{"formula": "Cl2HSi-NH2 bond activation by insertion of SiHCl", "xc": "CCSD(T) at the basis limit", "BE of the complex [kJ/mol]": 72.59, "insertion barrier ΔE‡ [kJ/mol]": -19.99, "overall reaction energy [kJ/mol]": -176.28}
{"formula": "the insertion of GeH(OH) into H3Sn-Cl", "xc": "ωB97M-V (Psi4)", "BE of the complex [kJ/mol]": 36.24, "insertion barrier ΔE‡ [kJ/mol]": 11.40, "overall reaction energy [kJ/mol]": -105.07}
{"formula": "H3Si-OH bond activation by insertion of SiFI", "xc": "OrbMol (a learned potential, on PBE0 structures)", "BE of the complex [kJ/mol]": 50.86, "insertion barrier ΔE‡ [kJ/mol]": 21.47}
{"formula": "H3Ge-NH2 bond activation by insertion of SiI2", "xc": "MP2 (Psi4)", "BE of the complex [kJ/mol]": 115.17, "insertion barrier ΔE‡ [kJ/mol]": -29.40, "overall reaction energy [kJ/mol]": -231.29}
{"formula": "the insertion of Al(CH3) into H3Si-NH2", "xc": "CCSD(T) at the basis limit", "BE of the complex [kJ/mol]": 28.64, "insertion barrier ΔE‡ [kJ/mol]": 32.81, "overall reaction energy [kJ/mol]": -164.56}
{"formula": "the insertion of B(OH) into H3Si-OH", "xc": "OrbMol (a learned potential, on PBE0 structures)", "BE of the complex [kJ/mol]": -21.41, "insertion barrier ΔE‡ [kJ/mol]": 31.42, "overall reaction energy [kJ/mol]": -243.45}
{"formula": "H3Si-NH2 bond activation by insertion of CFCl", "xc": "OrbMol (a learned potential, on PBE0 structures)", "BE of the complex [kJ/mol]": 17.07, "insertion barrier ΔE‡ [kJ/mol]": 91.38, "overall reaction energy [kJ/mol]": -198.05}
{"formula": "the insertion of CFI into H3Si-OCH3", "xc": "OrbMol (a learned potential, on PBE0 structures)", "BE of the complex [kJ/mol]": 13.97, "insertion barrier ΔE‡ [kJ/mol]": -1.36}
{"formula": "H3Sn-OH bond activation by insertion of SnI(SH)", "xc": "ωB97M-V (Psi4, def2-TZVPD)", "BE of the complex [kJ/mol]": 87.43, "insertion barrier ΔE‡ [kJ/mol]": 13.76, "overall reaction energy [kJ/mol]": -50.37}
{"formula": "H3Ge–Cl bond insertion by GaH", "xc": "CCSD(T) at the basis limit", "BE of the complex [kJ/mol]": 19.84, "insertion barrier ΔE‡ [kJ/mol]": 41.56, "overall reaction energy [kJ/mol]": -154.03}
{"formula": "Cl3Si–I bond insertion by SiF2", "xc": "OrbMol (a learned potential, on PBE0 structures)", "BE of the complex [kJ/mol]": 10.26, "insertion barrier ΔE‡ [kJ/mol]": 57.16, "overall reaction energy [kJ/mol]": -115.72}
{"formula": "the insertion of AlH into H3Si-Br", "xc": "OrbMol (a learned potential, on PBE0 structures)", "BE of the complex [kJ/mol]": 8.23, "insertion barrier ΔE‡ [kJ/mol]": 43.36, "overall reaction energy [kJ/mol]": -174.88}
{"formula": "the insertion of SiH(SH) into H3Sn-I", "xc": "ωB97M-V (PySCF)", "BE of the complex [kJ/mol]": 26.44, "insertion barrier ΔE‡ [kJ/mol]": 0.60, "overall reaction energy [kJ/mol]": -152.53}
{"formula": "H3Si–I bond insertion by AlH", "xc": "MP2 (PySCF, basis: jun-cc-pV(Q+d)Z)", "BE of the complex [kJ/mol]": 21.80, "insertion barrier ΔE‡ [kJ/mol]": 19.43, "overall reaction energy [kJ/mol]": -198.60}
{"formula": "H3Si-PH2 bond activation by insertion of SiH2", "xc": "OrbMol (a learned potential, on PBE0 structures)", "BE of the complex [kJ/mol]": 88.60, "insertion barrier ΔE‡ [kJ/mol]": -1.99, "overall reaction energy [kJ/mol]": -218.28}
{"formula": "the insertion of AlF into ClH2Si-F", "xc": "OrbMol (a learned potential, on PBE0 structures)", "BE of the complex [kJ/mol]": 18.43, "insertion barrier ΔE‡ [kJ/mol]": 87.66, "overall reaction energy [kJ/mol]": -76.47}
{"formula": "H3Si-PH2 bond activation by insertion of SiH(OH)", "xc": "MP2 (PySCF)", "BE of the complex [kJ/mol]": 36.03, "insertion barrier ΔE‡ [kJ/mol]": 13.87}
{"formula": "the insertion of SiH2 into H3Si-NH2", "xc": "CCSD(T) at the basis limit", "BE of the complex [kJ/mol]": 94.08, "insertion barrier ΔE‡ [kJ/mol]": -42.19, "overall reaction energy [kJ/mol]": -217.10}
{"formula": "H3Sn-OH bond activation by insertion of SnCl2", "xc": "CCSD(T) (PySCF, jul-cc-pV(D+d)Z)", "BE of the complex [kJ/mol]": 97.13, "insertion barrier ΔE‡ [kJ/mol]": 25.27, "overall reaction energy [kJ/mol]": -33.92}
{"formula": "H3Si-PH2 bond activation by insertion of SnHF", "xc": "ωB97M-V (Psi4, def2-TZVPD)", "BE of the complex [kJ/mol]": 58.56, "overall reaction energy [kJ/mol]": -65.54}
{"formula": "the insertion of AlCl into F3Si-NH2", "xc": "MP2 (PySCF)", "BE of the complex [kJ/mol]": 14.13, "insertion barrier ΔE‡ [kJ/mol]": 81.08, "overall reaction energy [kJ/mol]": -73.86}
{"formula": "H3Si-PH2 bond activation by insertion of CF(OCH3)", "xc": "r2SCAN (Psi4)", "BE of the complex [kJ/mol]": 6.43, "insertion barrier ΔE‡ [kJ/mol]": 32.19, "overall reaction energy [kJ/mol]": -138.35}
{"formula": "the insertion of SiH(SiH3) into H3Si-NH2", "xc": "OrbMol (a learned potential, on PBE0 structures)", "BE of the complex [kJ/mol]": 102.15, "insertion barrier ΔE‡ [kJ/mol]": -53.21, "overall reaction energy [kJ/mol]": -209.69}
{"formula": "H3Si-NHSiH3 bond activation by insertion of SiH(NH2)", "xc": "OrbMol (a learned potential, on PBE0 structures)", "BE of the complex [kJ/mol]": 26.04, "insertion barrier ΔE‡ [kJ/mol]": 21.65, "overall reaction energy [kJ/mol]": -153.97}